First-principles data

Q: What does r²SCAN+rVV10 give for C₂₁H₁₄BrClN₂ (P-1, triclinic)?
A: The Br 4p orbital occupancy per atom is 5.0, the occupied Br 4p band center relative to the valence band maximum is -2.66 eV, the Cl 3p orbital occupancy per atom is 5.1 and the occupied Cl 3p band center relative to the valence band maximum is -3.31 eV.

Task: estimate the r²SCAN result for NiSn2Te2F2 (P-4m2).
Answer: Ni 3d orbital occupancy per atom 8.9, band center ε_3d − EF of occupied Ni states -1.66 eV, Sn 5s orbital occupancy per atom 1.9, band center ε_5s − EF of occupied Sn states -5.92 eV, Sn 5p orbital occupancy per atom 1.3 and band center ε_5p − EF of occupied Sn states -4.52 eV

Q: What does r²SCAN+rVV10 give for As₃HSr₅ (P6₃/mcm, hexagonal)?
A: The As 4s orbital occupancy per atom is 1.8, the occupied As 4s band center relative to the valence band maximum is -9.94 eV, the As 4p orbital occupancy per atom is 4.9, the occupied As 4p band center relative to the valence band maximum is -1.88 eV, the H 1s orbital occupancy per atom is 1.6 and the occupied H 1s band center relative to the valence band maximum is -3.97 eV.

Task: estimate the r²SCAN+rVV10 result for Al₂Fr₂Sb₃ (C2/m, monoclinic).
Answer: Al 3p orbital occupancy per atom 1.9, Sb 5s orbital occupancy per atom 1.6, band center ε_5s − EF of occupied Sb states -9.56 eV, Sb 5p orbital occupancy per atom 3.8 and band center ε_5p − EF of occupied Sb states -2.81 eV

Task: estimate the r²SCAN result for Al₂Pd₈Zr (C2/m, monoclinic).
Answer: Zr 4d orbital occupancy per atom 2.7, band center ε_4d − EF of occupied Zr states -3.01 eV, Pd 4d orbital occupancy per atom 9.3, band center ε_4d − EF of occupied Pd states -3.09 eV, Al 3p orbital occupancy per atom 2.1 and band center ε_3p − EF of occupied Al states -3.87 eV

Q: What does r²SCAN give for B₃Be₃F₄NaO₉Sr₃ (R3m, rhombohedral)?
A: The B 2p orbital occupancy per atom is 1.1, the occupied B 2p band center relative to the valence band maximum is -4.31 eV, the O 2p orbital occupancy per atom is 5.0, the occupied O 2p band center relative to the valence band maximum is -2.59 eV, the F 2p orbital occupancy per atom is 5.7 and the occupied F 2p band center relative to the valence band maximum is -3.37 eV.

Task: estimate the r²SCAN result for GeMn₃Pd₄ (I4/mmm, tetragonal).
Answer: Mn 3d orbital occupancy per atom 5.4, band center ε_3d − EF of occupied Mn states -3.54 eV, Pd 4d orbital occupancy per atom 9.4, band center ε_4d − EF of occupied Pd states -3.63 eV, Ge 4s orbital occupancy per atom 1.5 and band center ε_4s − EF of occupied Ge states -9.18 eV

Task: estimate the r²SCAN result for BaGa₄Pd₆ (P-6m2, hexagonal).
Answer: Ba 5p orbital occupancy per atom 5.9, band center ε_5p − EF of occupied Ba states -13.30 eV, Pd 4d orbital occupancy per atom 9.3, band center ε_4d − EF of occupied Pd states -3.26 eV, Ga 4s orbital occupancy per atom 1.3 and band center ε_4s − EF of occupied Ga states -6.58 eV

Task: estimate the r²SCAN result for AgZn4Al5 (C2/m).
Answer: Ag 4d orbital occupancy per atom 9.7, band center ε_4d − EF of occupied Ag states -6.00 eV, Zn 3d orbital occupancy per atom 9.9, band center ε_3d − EF of occupied Zn states -7.97 eV, Al 3p orbital occupancy per atom 2.6 and band center ε_3p − EF of occupied Al states -4.40 eV

Task: estimate the r²SCAN result for IrSbAs (P21/c).
Answer: Ir 5d orbital occupancy per atom 8.0, occupied Ir 5d band center relative to the valence band maximum -3.09 eV, Sb 5s orbital occupancy per atom 1.7, occupied Sb 5s band center relative to the valence band maximum -9.29 eV, Sb 5p orbital occupancy per atom 3.2 and occupied Sb 5p band center relative to the valence band maximum -3.32 eV

Task: estimate the r²SCAN+rVV10 result for AuCs₂S₄V (Fddd, orthorhombic).
Answer: S 3p orbital occupancy per atom 4.7 and occupied S 3p band center relative to the valence band maximum -2.69 eV

Task: estimate the r²SCAN result for Pd6Zn5As (Immm).
Answer: Pd 4d orbital occupancy per atom 9.5, band center ε_4d − EF of occupied Pd states -3.35 eV, Zn 3d orbital occupancy per atom 10, band center ε_3d − EF of occupied Zn states -7.58 eV, As 4s orbital occupancy per atom 1.7 and band center ε_4s − EF of occupied As states -11.65 eV

Task: estimate the r²SCAN+rVV10 result for ZnRe₂O₈·4H₂O (P-1, triclinic).
Answer: Zn 3d orbital occupancy per atom 9.9, occupied Zn 3d band center relative to the valence band maximum -3.19 eV, Re 5d orbital occupancy per atom 3.9, occupied Re 5d band center relative to the valence band maximum -4.46 eV, O 2p orbital occupancy per atom 4.8 and occupied O 2p band center relative to the valence band maximum -2.61 eV

Task: estimate the r²SCAN result for Cl₂F₅Hg₂Rb₃ (I4/mmm, tetragonal).
Answer: Rb 4p orbital occupancy per atom 6.0, occupied Rb 4p band center relative to the valence band maximum -8.94 eV, Hg 5d orbital occupancy per atom 9.9, occupied Hg 5d band center relative to the valence band maximum -4.62 eV, Cl 3p orbital occupancy per atom 5.7 and occupied Cl 3p band center relative to the valence band maximum -1.69 eV

Task: estimate the r²SCAN result for Cu₇KS₄ (P1, triclinic).
Answer: K 3p orbital occupancy per atom 6.0, occupied K 3p band center relative to the valence band maximum -14.61 eV, Cu 3d orbital occupancy per atom 9.8, occupied Cu 3d band center relative to the valence band maximum -2.65 eV, S 3p orbital occupancy per atom 5.0 and occupied S 3p band center relative to the valence band maximum -4.46 eV

Q: What does r²SCAN give for CrPd₁₂Pt₃ (P4/mmm, tetragonal)?
A: The Cr 3d orbital occupancy per atom is 4.7, the band center ε_3d − EF of occupied Cr states is -1.95 eV, the Pd 4d orbital occupancy per atom is 9.3, the band center ε_4d − EF of occupied Pd states is -2.72 eV, the Pt 5d orbital occupancy per atom is 9.0 and the band center ε_5d − EF of occupied Pt states is -2.95 eV.

Task: estimate the r²SCAN+rVV10 result for GeI₆PbRb₂ (Fm-3m, cubic).
Answer: Rb 4p orbital occupancy per atom 6.0, occupied Rb 4p band center relative to the valence band maximum -11.71 eV, Pb 6s orbital occupancy per atom 1.9, occupied Pb 6s band center relative to the valence band maximum -7.95 eV, Pb 6p orbital occupancy per atom 1.7 and Ge 4s orbital occupancy per atom 1.9

Q: What does r²SCAN+rVV10 give for Ga₇InSb₈ (F-43m, cubic)?
A: The Sb 5s orbital occupancy per atom is 1.4, the occupied Sb 5s band center relative to the valence band maximum is -9.67 eV, the Sb 5p orbital occupancy per atom is 3.4 and the occupied Sb 5p band center relative to the valence band maximum is -3.00 eV.

Q: What does r²SCAN give for B₄MnMo₂W (Amm2, orthorhombic)?
A: The B 2p orbital occupancy per atom is 2.5 and the band center ε_2p − EF of occupied B states is -5.58 eV.

Task: estimate the r²SCAN result for SrAu5Al2 (Immm).
Answer: Au 5d orbital occupancy per atom 9.7, band center ε_5d − EF of occupied Au states -4.84 eV, Al 3p orbital occupancy per atom 2.5 and band center ε_3p − EF of occupied Al states -3.61 eV

Q: What does r²SCAN give for RuScZnZr (F-43m, cubic)?
A: The Zn 3d orbital occupancy per atom is 9.9 and the band center ε_3d − EF of occupied Zn states is -7.45 eV.

Q: What does r²SCAN give for Mg₆Pd₅Pt (Cmmm, orthorhombic)?
A: The Pd 4d orbital occupancy per atom is 9.7, the band center ε_4d − EF of occupied Pd states is -3.25 eV, the Pt 5d orbital occupancy per atom is 9.4 and the band center ε_5d − EF of occupied Pt states is -3.40 eV.

Q: What does r²SCAN give for Ga₄Ta₂Zr (I4/mmm, tetragonal)?
A: The Zr 4d orbital occupancy per atom is 3.0, the band center ε_4d − EF of occupied Zr states is -2.01 eV, the Ta 5d orbital occupancy per atom is 4.2, the band center ε_5d − EF of occupied Ta states is -2.48 eV, the Ga 4s orbital occupancy per atom is 1.0 and the band center ε_4s − EF of occupied Ga states is -7.44 eV.

Task: estimate the r²SCAN result for Al₃Au₄Cu (I4/mmm, tetragonal).
Answer: Cu 3d orbital occupancy per atom 9.8, band center ε_3d − EF of occupied Cu states -3.01 eV, Au 5d orbital occupancy per atom 9.6, band center ε_5d − EF of occupied Au states -5.91 eV, Al 3p orbital occupancy per atom 2.5 and band center ε_3p − EF of occupied Al states -4.95 eV